Computed values

crystal & symmetry & system & method & remark & result \\
\hline
In$_{5}$As$_{3}$Sb$_{2}$(100) surface & Imm2 & film thickness 6.8 Å & PBE & - & CBM depth below vacuum 4.30 eV \\
TiVGe$_{2}$Si$_{2}$ & F222 & neutral Ge-on-Ti antisite, 36 atoms per supercell, pure elements as reference & PBEsol & - & defect formation energy 4.68 eV \\
La2O2S & C2/m & neutral O vacancy, under +1.2% of biaxial strain in the (10-10) plane, 30-atom cell, from the pure elements & PBEsol & - & defect formation energy 6.32 eV \\
SnSi$_{3}$ & R3m & B on the Si site (next to 3 Si and 1 Sn), substitution level 1/21 & rev-vdW-DF2 & doubtful: it includes the strain energy of another functional's geometry & substitutional energy 0.89 eV \\